Calculated properties

| Formula | Symmetry | Case | Theory | Average U value from linear response theory [eV] | Average metal–ligand intersite Hubbard V from linear response [eV] | d character of the VBM (PBEsol+U+V) [%] |
|---|---|---|---|---|---|---|
| Fe11 O12 | P$\bar{1}$, No. 2 | element: Fe | PBEsol+U+V | 6.62 | 0.69 | 33 |
| O9 Sn1 V3 | P$\bar{1}$, No. 2 | element: V | PBEsol+U+V | 6.64 | 1.52 | 42 |
| BaFe2O4 | Cmc21 | element: Fe | PBEsol+U+V | 6.26 | 1.48 | 13 |
| FeV2O6 | C2/c | element: Fe | PBEsol+U+V | 8.12 | 1.23 | 29 |